First-principles data

compound  symmetry  case  theory  remark  result
OsAc$_6$O$_{12}$  R$\bar{3}$, #148  -  DFT-r2SCAN  -  1D u$_{rms}$(Ac) at 298 K 0.074 Å; 1D u$_{rms}$(Os) at 298 K 0.064 Å; 1D u$_{rms}$(O) at 298 K 0.093 Å
Cd$_2$BaLi$_2$Ge$_2$  R$\bar{3}$m, #166  valence-band holes  r2SCAN + spin-orbit coupling  The undoped crystal's own electrons and holes change the coefficient by 10 μV/K or more up to 10²¹ per cm³ at 300 K, up to 10²¹ at 600 K and up to 10²¹ at 900 K, and the second set's often at heavier doping and lower temperature too. Those values, of which some even have their sign reversed, hang on the overlap, and on giving electrons and holes the same relaxation time. r2SCAN can close a real gap. HSE06 gives these bands no gap  Seebeck coefficient (1e+18 cm⁻³ doping, 300 K) -9 μV K⁻¹; Seebeck coefficient (1e+19 cm⁻³ doping, 300 K) -9 μV K⁻¹; Seebeck coefficient (1e+20 cm⁻³ doping, 300 K) -9 μV K⁻¹; Seebeck coefficient (1e+21 cm⁻³ doping, 300 K) -8 μV K⁻¹
laurionite-type lead hydroxide iodide  -  -  DFT-r2SCAN  -  ε(0) 25.2
Cs2Pd3USe6  Fmmm  -  PBEsol+U  -  strongest infrared line wavenumber 163 cm⁻¹; I$_{IR}$ of the strongest band 153 km/mol; total infrared intensity 730 km/mol; highest LO frequency of the IR-active modes 257 cm⁻¹
MnZnF$_5$  C2/c, #15  -  r2SCAN+U and HSE06  -  electronic contribution to the dielectric constant 2.40; ionic dielectric constant 5.49; optical refractive index 1.55; birefringence 0.116; sub-bandgap reflectance 0.046; electronic dipole polarizability 6.71 Å³ per formula unit
YSbS$_3$  P2$_1$/m, #11  -  HSE06 + spin-orbit coupling  -  thermoelectric power of the undoped crystal at 900 K with density-of-states scattering 233 μV K⁻¹
ordered SrHf$_{0.25}$Zr$_{0.75}$O$_3$  P$\bar{1}$, #2  -  DFT-r2SCAN  -  ε(0) 33.9
Ba2LaCu5S6  C2/m  -  DFT-r2SCAN  -  averaged Ba self-IFC 65 N/m; averaged La self-IFC 141 N/m; averaged Cu self-IFC 66 N/m; averaged S self-IFC 106 N/m